With LAK on r²SCAN geometries, we obtain for an O atom (bonded to 2 In and 1 Zn; 3.22 Å from the defect) at an O vacancy holding one H (charge +1; as H on metal; the missing O was bonded to 2 In, 1 Ga and 1 Zn; nearest metals Ga at 1.7 Å, In at 2.4 Å, Zn at 2.6 Å, In at 2.8 Å and Zn at 3.2 Å) in InGaZnO$_{4}$ in the amorphous state (remark: such values missed their lab check; a learned potential made the glass) a ¹⁷O C_Q of 5.42 MHz.